Computed values

Task: estimate the DFT-LDA result for neutral V_S (site 3 of 4) in Y₂MnS₄ [Cmc2₁, orthorhombic] (supercell size: 28 atoms) (remark: not the ground state).
Answer: net spin magnetisation per cell 18 μ_B and max. atomic spin moment ms 4.223 μ_B